formula, space group, method, absorption of a small sphere in water (400 to 700 nm) [μm²/μm³], absorption of a small sphere in water (700 to 1350 nm) [μm²/μm³]
Mn6Ni16As7, Fm-3m, r²SCAN, 17, 5.1
GdNiBC, P4/nmm, r²SCAN, 17, 6.2
YV6Ge6, P6/mmm, r²SCAN, 13, 5.3
Au4InSn12, Im-3, r²SCAN, 9.4, 2.8
PdCu5, Amm2, r²SCAN, 21, 4.0
Rh5In3, Cmmm, r²SCAN, 16, 4.6
Sr3Rh4Sb4, Immm, r²SCAN, 25, 6.6
TcTeS, F-43m, r²SCAN, 9.0, 2.6
Sc2Pt2InAl3, Cm, r²SCAN, 18, 5.0
Sc2Pd, Fd-3m, r²SCAN, 17, 5.7
SrY3Al8, R3m, r²SCAN, 13, 4.9
PtAu2Sn8, C2/m, r²SCAN, 9.0, 2.3
La2AlSn8, P4/mmm, r²SCAN, 13, 2.5
InV2Cl6, P-31m, r²SCAN+U+rVV10, 0.29, 8.8
Nb3GeB, Cmcm, r²SCAN, 12, 4.4
CaMgAgGa, F-43m, r²SCAN, 25, 3.3
Nb4Ni2In5, P2/m, r²SCAN, 12, 4.0
Sc2Rh3Si5, C2/c, r²SCAN, 13, 5.5
HfNiZn5, P4/mmm, r²SCAN, 18, 6.5
YPd2P2, I4/mmm, r²SCAN, 16, 7.7
La2CoPdN, P4/mmm, r²SCAN, 19, 6.8
BaCaLa2Ni, P4/mmm, r²SCAN, 25, 6.6
SrCuZn, C2/m, r²SCAN, 30, 4.9
Pd2TaGa, P4/mmm, r²SCAN, 20, 5.5